The reaction SiH2Cl2(g) → SiHCl2* + H* (dissociative adsorption; SiHCl2 goes to the Sb atom and H to the Si atom) at the two atoms of one dimer (bare Si and bare Sb) on clean Si(001)-2×1 (2.36 nm² cell) was studied in r²SCAN+rVV10 (remark: a bare dimer is flat rather than buckled in some state; the saddle covers only part of the step), where its Si-Sb distance at the transition state (a bond that the reaction forms) equals 4.81 Å, its H-Si distance at the transition state (a bond that the reaction forms) equals 2.23 Å, its Si-H distance at the transition state (a bond that the reaction breaks) equals 1.53 Å and its lower bound on the transition state's imaginary frequency equals 250 cm-1.